BaLa$_{2}$In$_{2}$ (P4/mbm)
functional: r2SCAN
occupation n_5s per In atom: 1.3
occupied In 5s band center relative to the Fermi level: -5.19 eV
occupation n_5p per In atom: 2.3
occupied In 5p band center relative to the Fermi level: -1.26 eV

BaAgF4 (Cmcm)
functional: r2SCAN
occupation n_4d per Ag atom: 9.4
occupied Ag 4d band center relative to the Fermi level: -3.00 eV
occupation n_5p per Ba atom: 5.9
occupied Ba 5p band center relative to the Fermi level: -11.36 eV
occupation n_2p per F atom: 5.7
occupied F 2p band center relative to the Fermi level: -3.89 eV

Zr$_{2}$AlGe$_{3}$ (Amm2)
functional: r2SCAN
occupation n_4d per Zr atom: 3.3
occupied Zr 4d band center relative to the Fermi level: -2.31 eV
occupation n_3p per Al atom: 2.0
occupied Al 3p band center relative to the Fermi level: -3.68 eV
occupation n_4s per Ge atom: 1.3
occupied Ge 4s band center relative to the Fermi level: -8.71 eV

La$_{10}$Ge$_{3}$Bi$_{3}$ (P$\bar{6}$2m)
functional: r2SCAN
enthalpy of formation: -0.88 eV/atom

MgPt$_{6}$Zn (P4/mmm)
functional: r2SCAN
enthalpy of formation: -0.50 eV/atom

Ba$_{2}$Pd$_{4}$ZnSn$_{3}$ (P$\bar{4}$m2), 119Sn Mössbauer spectroscopy
functional: r2SCAN
⟨δ⟩ relative to CaSnO$_{3}$ or SnO$_{2}$: 1.91 mm/s

Sc3ZrCu2 (P4mm)
functional: r2SCAN
volume: 19.5 Å3/atom

Ba$_{2}$Ag$_{2}$Te$_{3}$ (C2/m)
functional: r²SCAN+rVV10
average QTAIM atomic volume of Ag: 23.2 Å^3
average QTAIM atomic volume of Ba: 28.5 Å^3
average QTAIM atomic volume of Te: 42.6 Å^3